Calculated properties

Formula & System & Method & Remark & Result \\
\hline
stack of α-In2Se3-type Ga2Se3 (fourfold side down), α-In2Se3-type Ga2Se3 (fourfold side up) and α-In2Se3-type Ga2Se3 (fourfold side up) (bottom to top) in AbBcA BaCcB CbAaC stacking & registry given bottom first, anions in caps & rev-vdW-DF2 with spin-orbit coupling & not checked against measurements; rough, as the gap is nearly or fully closed & VBM vs. upper vacuum level (at 0.33 of Γ→M) -4.192 eV; proportion of the valence-band-edge state localised in layer 1 from the bottom 56 %; proportion of the valence-band-edge state localised in layer 2 from the bottom 44 %; proportion of the valence-band-edge state localised in layer 3 from the bottom 0.00 %; CBM at Γ vs. vacuum (top surface) -4.165 eV; proportion of the conduction-band-edge state localised in layer 1 from the bottom 2 % \\
single BN sheet placed on a single polar sheet of CuInP$_{2}$Se$_{6}$ & √7×√7 supercell stacked on 1×1 with a 19° rotation, lattice mismatch taken up by the polar layer, whose dipole points towards the BN on its side with Cu & optB86b-vdW & not checked against measurements & VBM energy with the top-side vacuum level set to zero -5.582 eV; CBM vs. vacuum (top surface) -4.804 eV \\
a stack of MoSe2, MoSe2 and WSe2 (bottom to top) in AbA BcB AbA stacking & sites lettered from the bottom, anions in capitals, strained to a common lattice & HSE06 on r2SCAN+rVV10 geometries & not checked against measurements & valence band edge E$_{v}$ at the zone centre relative to the vacuum above the top surface -5.385 eV; proportion of the valence-band-edge state localised in layer 1 from the bottom 13 %; proportion of the valence-band-edge state localised in layer 2 from the bottom 55 %; proportion of the valence-band-edge state localised in layer 3 from the bottom 32 %; energy of the conduction band bottom at K with the top-side vacuum level set to zero -3.779 eV; proportion of the conduction-band-edge state localised in layer 1 from the bottom 100 % \\
3-layer H-MoTe$_{2}$ slab in the AbA/BaB/AbA configuration & registry given bottom first, anions in caps & rev-vdW-DF2 & not checked against measurements & VBM energy with the top-side vacuum level set to zero -4.998 eV; CBM vs. vacuum (top surface) -4.150 eV \\